First-principles data

When NaICl2 in P63/mmc is calculated with PBEsol, the volume is 32.0 Å³/atom.
When YZrPt6 in P4/mmm, #123 is calculated with PBEsol (remark: without LO-TO splitting), the top optical phonon is 217 cm-1.
When Rh2Ni3 in Immm, #71 (under biaxial strain of +1.5% in the (001) plane) is calculated with PBEsol, the longest distance from Ni to its first shell of neighbours is 2.640 Å and the strain normal to the (001) plane is -1.173 %.
We ran PBEsol on RbSbTe2 in R3m, #160 (remark: doubtful) and found that its mean electronic relative permittivity is 13.30 and its long-wavelength refractive index (mean over directions) is 3.647.